## β-quartz silicon dioxide, (10-10) plane strained biaxially by +2%
r2SCAN results
average in-plane stress (σxx + σyy)/2 (tensile > 0): 4.436 GPa

## MgO6SrTi2 (space group I4mm)
PBEsol results
remark: doubtful
directional harmonic mean hole mass ⟨1/mh*⟩⁻¹: 1.418 m₀